Calculated properties

## low-density a-InGaZnO4 (ρ = 4.75 g/cm³), O atom (bonded to 2 Ga and 2 Zn at 1.88 to 2.35 Å), defect-free, quenched sample 8
r2SCAN results
remark: such values missed their lab check; a learned potential made the glass; the sign means little, as η is near 1
¹⁷O quadrupole coupling C_Q (eQV_zz/h): 3.51 MHz
electric-field-gradient (EFG) asymmetry η: 0.92

## pristine Ru(0001), inhibitor layer of (dimethylamino)trimethylsilane (bound by SiMe3(NMe2) → SiC5H14N* + ½ H2), 1.57 nm² cell, 0.6 molecules per nm²
r²SCAN+rVV10 results
vdW surface coverage fraction: 0.27
largest opening diameter: 7.8 Å
average height of each molecule's highest atom above the surface: 5.4 Å